Calculated properties

compound, system, method, remark, oxygen-17 quadrupolar coupling C_Q [MHz]
amorphous InGaZnO4 (cooled at 270 K/ps), "O atom (bonded to 2 In and 2 Zn at 1.98 to 2.42 Å), defect-free, quenched sample 4", HSE06 on r2SCAN geometries, such values missed their lab check; a learned potential made the glass, 4.06